| Formula | Symmetry | System | Method | Remark | Result |
|---|---|---|---|---|---|
| Hf₅Si₃ | P6₃/mcm | titanium at the silicon position, sublattice concentration 1/12 | r2SCAN | - | density of states within about 0.4 eV of the Fermi level 0.547 states/eV per atom |
| ZrNbCoSi2 | I-4m2 | Al substituting for Co, 1 in 5 | r2SCAN | - | density of states within about 0.4 eV of the Fermi level 0.574 states/eV per atom; spin polarisation near the Fermi level -4.07 %; net spin moment of the cell 9.135 μB; largest spin moment on one atom 1.618 μB |
| Cs₂TaF₂Br₄ | C2/m | neutral interstitial tantalum, 36-atom supercell | r²SCAN+SOC | - | density of states within about 0.4 eV of the Fermi level 0.287 states/eV per atom |
| La₂Ir₂AlGa₂ | Cm | - | PBEsol | - | density of states within about 0.4 eV of the Fermi level 0.575 states/eV per atom; shear modulus (Hill average) 42.54 GPa; Young's modulus (Hill average) 112.8 GPa; highest zone-centre vibration of the computed cell 306.2 cm⁻¹; energy of mixing from La2Ir2Al3 and La2Ir2Ga3 in the C2/m structure 3.335 meV/atom; Poisson's ratio (Hill average) 0.326 |
| Ta₂WMoSe₈ | P1 | neutral molybdenum-on-selenium antisite (site 7 of 8), 24-atom supercell | r²SCAN+rVV10 | - | density of states within about 0.4 eV of the Fermi level 0.322 states/eV per atom |
| Ti₆Ga₂N | P4/mmm | neutral nitrogen-site vacancy, 36-atom supercell | HISS | - | density of states within about 0.4 eV of the Fermi level 0.669 states/eV per atom |
| Ta₃VCr₇Al | P3m1 | neutral chromium-site vacancy (site 1 of 3), 36-atom supercell | PBEsol | - | density of states within about 0.4 eV of the Fermi level 0.862 states/eV per atom |
| Co₄NiSi₁₀ | I4/mmm | manganese at the cobalt position (site 1 of 2), 25% Mn substitution | v2-sregTM | - | density of states within about 0.4 eV of the Fermi level 0.353 states/eV per atom; spin polarisation near the Fermi level -20.13 %; net spin moment of the cell 2.114 μB; largest spin moment on one atom 2.002 μB |
| ordered Ti₅Ge₁.₅Si₁.₅ | Amm2 | antimony at the silicon position (site 2 of 2), sublattice concentration 1/6 | HISS | - | density of states within about 0.4 eV of the Fermi level 0.403 states/eV per atom |
| W₂Mo₇Pt₃ | Pm | neutral platinum-on-molybdenum antisite (site 1 of 4), 24-atom supercell | r2SCAN | - | density of states within about 0.4 eV of the Fermi level 0.712 states/eV per atom |
| beta-molybdenum digermanide | - | iron at the germanium position, sublattice concentration 1/18 | PBEsol | - | density of states within about 0.4 eV of the Fermi level 0.375 states/eV per atom; spin polarisation near the Fermi level -9.71 %; net spin moment of the cell 4.103 μB; largest spin moment on one atom 2.919 μB |
| Ti₄CoZn₃ | P4/mmm | neutral titanium-site vacancy (next to 4 Co, 6 Ti and 4 Zn), 32-atom supercell | r2SCAN | doubtful: a missing or small moment may come from starting with too little spin, or none | density of states within about 0.4 eV of the Fermi level 0.865 states/eV per atom |
| Ca3Pd4Al4 | I-42m | neutral Al vacancy, 33-atom cell | SCAN+rVV10 | - | density of states within about 0.4 eV of the Fermi level 0.450 states/eV per atom |
| Co₂Ni₂GeSi₃ | Pm | - | HSE12s | - | density of states within about 0.4 eV of the Fermi level 0.162 states/eV per atom |
| neptunium mononitride (NpN) | Fm-3m | hafnium at the neptunium position, sublattice concentration 1/16 | r2SCAN | - | density of states within about 0.4 eV of the Fermi level 0.880 states/eV per atom; spin polarisation near the Fermi level 57.52 %; net spin moment of the cell 54.99 μB; largest spin moment on one atom 3.151 μB |
| Cr2GaC MAX phase | P63/mmc | Au substituting for Ga, 1 in 8 | r2SCAN | - | density of states within about 0.4 eV of the Fermi level 0.746 states/eV per atom; spin polarisation near the Fermi level 48.65 %; net spin moment of the cell 30.41 μB; largest spin moment on one atom 2.206 μB |
| Mg3Sc4Ru | P4/mmm | - | r²SCAN+SOC | - | density of states within about 0.4 eV of the Fermi level 0.730 states/eV per atom |
| MnZnFe4O8 | F-43m | - | r2SCAN | - | density of states within about 0.4 eV of the Fermi level 0.308 states/eV per atom; spin polarisation near the Fermi level 40.00 %; largest spin moment on one atom 4.212 μB |
| AuAg₂Sn | I-4m2 | indium at the silver position (site 1 of 2), sublattice concentration 1/16 | r2SCAN | - | density of states within about 0.4 eV of the Fermi level 0.328 states/eV per atom |
| Y₆As₂PTe₃ | P-1 | chlorine at the tellurium position (site 2 of 2), sublattice concentration 1/9 | r2SCAN | - | density of states within about 0.4 eV of the Fermi level 0.352 states/eV per atom |
| VFe₄Ga₃ | I4/mmm | - | r2SCAN | doubtful | density of states within about 0.4 eV of the Fermi level 0.806 states/eV per atom; spin polarisation near the Fermi level -44.42 %; largest spin moment on one atom 2.023 μB |
| MgWRh₆ | P4/mmm | neutral tungsten-on-rhodium antisite (site 1 of 2), 32-atom supercell | PBEsol | - | density of states within about 0.4 eV of the Fermi level 0.817 states/eV per atom |
| Ti₄MnCu | P4/mmm | - | r²SCAN+SOC | - | density of states within about 0.4 eV of the Fermi level 1.258 states/eV per atom |
| 1T-titanium(IV) selenide | - | cobalt at the titanium position, sublattice concentration 1/9 | r2SCAN | - | density of states within about 0.4 eV of the Fermi level 0.239 states/eV per atom |
| BaCu₂In | R-3m | tin at the indium position, sublattice concentration 1/8 | r2SCAN | - | density of states within about 0.4 eV of the Fermi level 0.481 states/eV per atom |
| SrGe₃ | I4/mmm | silicon at the germanium position (site 2 of 2), sublattice concentration 1/24 | PBEsol | - | density of states within about 0.4 eV of the Fermi level 0.404 states/eV per atom |
| Sc₅Si₃ | P6₃/mcm | bismuth at the scandium position (8-fold site), 10% Bi substitution | LDA | - | density of states within about 0.4 eV of the Fermi level 0.752 states/eV per atom |
| ZrNi₄In | F-43m | - | HSE06 | - | density of states within about 0.4 eV of the Fermi level 0.587 states/eV per atom |
| 6R-tantalum disulphide | - | iodine at the sulfur position (site 4 of 4), sublattice concentration 1/16 | r²SCAN+D3(BJ)+SOC | - | density of states within about 0.4 eV of the Fermi level 0.518 states/eV per atom |
| Ba₂Pt₅Au₅ | Pmmm | mercury at the gold position (next to 2 Au and 4 Pt), 20% Hg substitution | r2SCAN | - | density of states within about 0.4 eV of the Fermi level 0.380 states/eV per atom |
| ordered Ba₀.₂₅Ca₀.₇₅Al₂ | P3m1 | neutral calcium-site vacancy (next to 12 Al and 4 Ca), 36-atom supercell | PBEsol | - | density of states within about 0.4 eV of the Fermi level 0.509 states/eV per atom |
| MgLa₂Sn₈ | P4/mmm | neutral hydrogen at an interstitial site, 33-atom supercell | PBEsol | - | density of states within about 0.4 eV of the Fermi level 0.523 states/eV per atom |